First-principles data

| Crystal | Case | Theory | Remark | O 1s BE shift (initial state only) vs. mean O BE of the defect-free film [eV] | ΔE$_B$(O 1s, initial state) with respect to the same site in the defect-free cell [eV] |
|---|---|---|---|---|---|
| amorphous InGaZnO4 (cooled at 3 K/ps) | O atom (bonded to 2 In, 1 Ga and 1 Zn; 3.24 Å from the defect) at an O vacancy holding one H (charge +1; as H on metal; the missing O was bonded to 3 In; nearest metals In at 1.9 Å, In at 2.2 Å, In at 2.3 Å, Ga at 2.9 Å and Ga at 3.5 Å) | r²SCAN | not checked against measurements; a learned potential made the glass; without the cell's charged background, about 0.2 eV higher per unit of positive charge; with the core hole its sign may differ | 0.21 | 0.03 |